Calculated properties

r2SCAN ΔSCF on r2SCAN+rVV10 geometries predicts that a Zn atom (bonded to 2 Cl, and to 2 O of the surface) of intact adsorbed ZnCl2 on a-InGaZnO4 functionalized with OH at 6.9 groups/nm² (θ = 0.86 nm⁻²) (remark: its lab check passed, but had no case like this; one small patch, and a learned potential made the glass; the surface is metastable, as it has a lower form; its calibration, in a metal, may not carry over; a bond of the surface opens) has a Zn 2p3/2 binding energy (referenced to the vacuum level of the adsorbate-free surface, calibrated to one measured line) of 1027.06 eV. r2SCAN ΔSCF on r2SCAN+rVV10 geometries gives a surface Zn atom (bonded to 3 O, and to O of the adsorbate; 1.3 Å below the adsorbate-free surface's top heavy atom) beside intact adsorbed EtOH on ZnO(0001) (wurtzite, hydroxylated, 5.6 bridging OH/nm²) (θ = 0.92 nm⁻²) (remark: the slab has an unscreened polarization field; the slab's own field lowers the top's lines by roughly 0.2 eV against the substrate's; its calibration, in a metal, may not carry over; at best metastable, as a reacted form is lower; a bond of the surface opens) a Zn 2p3/2 binding energy (referenced to the vacuum level of the adsorbate-free surface, calibrated to one measured line) of 1024.53 eV. r2SCAN ΔSCF on r2SCAN+rVV10 geometries gives a Zn atom (bonded to 2 C, and to O of the surface) of intact adsorbed ZnEt2 on hydroxylated α-Al2O3(0001) (15.3 bridging OH/nm²) (θ = 0.73 nm⁻²) (remark: its lab check passed, but had no case like this; its calibration, in a metal, may not carry over) a Zn 2p3/2 binding energy (referenced to the vacuum level of the adsorbate-free surface, calibrated to one measured line) of 1026.01 eV. r2SCAN ΔSCF on r2SCAN+rVV10 geometries gives a surface Zn atom (bonded to 3 S; 0.5 Å below the surface's top heavy atom; one of 6 alike) of bare zinc-blende ZnS(110) (remark: its lab check passed, but had no case like this; its calibration, in a metal, may not carry over) a Zn 2p3/2 XPS binding energy on the vacuum scale with single-line experimental calibration of 1027.67 eV. r2SCAN ΔSCF on r2SCAN+rVV10 geometries predicts that a Zn atom (bonded to 2 Cl, and to 3 Cu of the surface) of intact adsorbed ZnCl2 on clean (111) surface of copper (θ = 1.14 nm⁻²) (remark: its lab check passed, but had no case like this; its calibration, in a metal, may not carry over; at best metastable, as a reacted form is lower) has a Zn 2p3/2 binding energy (referenced to the Fermi level, calibrated to one measured line) of 1021.62 eV. r2SCAN ΔSCF on r2SCAN+rVV10 geometries gives a Zn atom (bonded to 2 C, and to 3 Mo of the surface) of intact adsorbed ZnEt2 on Mo(110), with half a layer of O in threefold hollows (2×1) (coverage 0.89 per nm²) (remark: its lab check passed, but had no case like this; its calibration, in a metal, may not carry over; at best metastable, as a reacted form is lower) a Zn 2p3/2 binding energy (referenced to the Fermi level, calibrated to one measured line) of 1021.23 eV. HSE06 ΔSCF on r2SCAN+rVV10 geometries predicts that a Zn atom (bonded to 2 C, and to O of the surface) of intact adsorbed ZnEt2 on clean MgO(100) surface (θ = 0.71 nm⁻²) (remark: its lab check passed, but had no case like this; its calibration, in a metal, may not carry over) has a Zn 2p3/2 binding energy (referenced to the vacuum level of the adsorbate-free surface, calibrated to one measured line) of 1026.19 eV. r2SCAN ΔSCF on r2SCAN+rVV10 geometries gives a Zn atom (in C2H5Zn; bonded to C, and to 3 Si and 2 Co of the surface) of reacted ZnEt2 (split into C2H5Zn (on Co and Si) and C2H5 (on Si)) on bare CoSi2(111), ending in a Si-Co-Si trilayer (coverage 0.91 per nm²) (remark: its lab check passed, but had no case like this; its calibration, in a metal, may not carry over; other products may be lower) a Zn 2p3/2 binding energy (referenced to the Fermi level, calibrated to one measured line) of 1020.81 eV. HSE06 ΔSCF on r2SCAN+rVV10 geometries predicts that a Zn atom (bonded to 2 Cl) of gaseous zinc dichloride (ZnCl2) (isolated gas-phase molecule) (remark: its lab check passed, but lacked some of these elements; its calibration, in a metal, may not carry over) has a Zn 2p3/2 XPS binding energy on the vacuum scale with single-line experimental calibration of 1030.82 eV. RPBE ΔSCF on r2SCAN+rVV10 geometries predicts that a Zn atom (in C2H5Zn; bonded to C, and to 3 Rh of the surface) of the adsorbed product of the step ZnEt2 → ZnEt* + Et* on clean (111) surface of rhodium (θ = 1.01 nm⁻²) (remark: its lab check passed, but had no case like this; its calibration, in a metal, may not carry over; the product may have lower forms) has a Zn 2p3/2 binding energy (referenced to the Fermi level, calibrated to one measured line) of 1020.79 eV. HSE06 ΔSCF predicts that the mean line of the regular Zn atoms inside the amorphous InGaZnO4 in a stack of amorphous SiO2 on amorphous InGaZnO4 (model 2) (remark: one small model of the interface) has a Zn 2p3/2 peak position (binding energy, amorphous InGaZnO4 VBM at zero, calibrated to one experimental peak) of 1018.98 eV. RPBE ΔSCF on r2SCAN+rVV10 geometries predicts that a Zn atom (bonded to 2 C, and to 2 Si and 2 Ti of the surface) of intact adsorbed ZnEt2 on TiSi2(001) (Strukturbericht C54, clean surface) (θ = 0.64 nm⁻²) (remark: its lab check passed, but had no case like this; the thin slab distorts; the surface is metastable, as it has a lower form; its calibration, in a metal, may not carry over) has a Zn 2p3/2 binding energy (referenced to the Fermi level, calibrated to one measured line) of 1021.49 eV. PBEsol ΔSCF on r2SCAN+rVV10 geometries predicts that a Zn atom (in C2H5Zn; bonded to C, and to Ge of the surface) of reacted ZnEt2 (split into C2H5Zn (on Ge) and C2H5 (on Si)) on Si0.5Ge0.5(100)-(2×1), with one H on each dimer atom (coverage 0.82 per nm²) (remark: its lab check passed, but had no case like this; one random arrangement of the alloy; its calibration, in a metal, may not carry over; other products may be lower) has a Zn 2p3/2 binding energy (referenced to the vacuum level of the adsorbate-free surface, calibrated to one measured line) of 1027.09 eV.